* LiMn2O4 [P-3m1]: r2SCAN+U net magnetic moment μ 1.00 μB per atom
* Sr2CrCl6 [P-1]: r2SCAN+rVV10 density ρ 3.26 g/cm^3, atomization energy per atom 4.11 eV per atom
* monoclinic PtSeS [Pc]: DFT-HSE06 computed lowest direct bandgap 2.23 eV
* monoclinic FeCuLiF6 [C2]: DFT-r2SCAN cell volume per atom 11.3 Å³ per atom
* Li4RuOsO7 [P1]: DFT-r2SCAN cell volume per atom 10.0 Å³ per atom
* cubic CoAgCs2F6 [Fm-3m]: DFT-r2SCAN cell volume per atom 17.0 Å³ per atom
* orthorhombic MnTh2Si5 [Amm2]: DFT-r2SCAN cell volume per atom 18.4 Å³ per atom
* monoclinic Fe2OBr4 [C2/m]: r2SCAN+rVV10 density ρ 3.72 g/cm^3, E_compound − E_competing phases 86 meV atom⁻¹, atomization energy per atom 3.50 eV per atom
* trigonal Cr5CoO9 [P-3]: r2SCAN+U (remark: the magnetic order is undecided) maximum on-site magnetic moment 2.41 μB, μ0M 0.00 T, magnetic energy difference ΔE = E_other − EFM (lowest-energy other order) -31 meV per magnetic atom
* CuIrO2 [R-3m]: DFT-r2SCAN density ρ 9.78 g/cm^3, E_compound − E_competing phases 174 meV atom⁻¹, atomization energy per atom 4.74 eV per atom
* Y2O2S [P63/mmc]: DFT-r2SCAN net magnetic moment μ 0.00 μB per atom
* cubic K3SbS4 [I-43m], non-spin-polarized: DFT-PBE density ρ 2.51 g/cm^3, atomization energy per atom 3.09 eV per atom